[PBEsol + non-self-consistent spin-orbit coupling on rescaled r²SCAN geometries] RhSi (P2_13), isolated [110] nanowire with a diameter of 1.07 nm, made, 46-atom Rh23Si23 repeat unit, axial transport at 300 K (remark: not checked against measurements): ballistic conductance G_b = 1.68 G₀, conductance per unit cross-section in the ballistic limit = 0.146 ×10¹⁵ S/m², area-normalized ballistic conductance relative to bulk = 1.48, σ/σ_bulk (same constant τ) = 0.683